crystal  space group  case  functional  remark  result
triclinic Ag5Al2  P-1, No. 2  Ga-for-Al substitution (Ga_Al), on 1 of 8 sublattice sites  r2SCAN  -  density of states within about 0.4 eV of the Fermi energy 0.265 states/eV per atom
(11-20)-oriented rhombohedral Fe2Co2Ni surface  R3m, No. 160  3.7 Å thick film  HSE06  doubtful  work function 3.88 eV
Mg3Sc4Cu  P4/mmm  -  r2SCAN  -  average volume per atom 21.8 A^3/atom
(11-20)-oriented rhombohedral VFe4AlSi2 surface  R-3m, No. 166  5.9 Å thick film  PET-OMat-S (machine-learned potential)  -  surface energy γ 2.34 J/m^2
(100)-oriented tetragonal SrScPd2Al surface  I-4m2, No. 119  4.3 Å thick film  HSE12s+SOC  -  work function 2.93 eV
Hf2ZrN  Pnna  (110) surface, 9.4 Å film  r2SCAN+SOC  -  density of states within about 0.2 eV of the Fermi energy 0.763 states/eV per atom
monoclinic PbCdSn2Se4  P2/m, No. 10  I-for-Se substitution (I_Se) (next to 1 Cd, 2 Pb and 3 Sn), on 1 of 16 sublattice sites  r2SCAN  doubtful: the cells may differ in a second way, such as a distortion that only some of them made, so their differences needn't come from the stated change  substitutional energy 0.66 eV
triclinic Ga2Al2N3As  P1, No. 1  neutral antisite Al on the As sublattice (Al_As) (next to 1 Al and 3 Ga), supercell size: 32 atoms, reference: pure elements  PBEsol+D3(BJ)  doubtful: it includes the strain energy of another functional's geometry  formation energy E_f 2.38 eV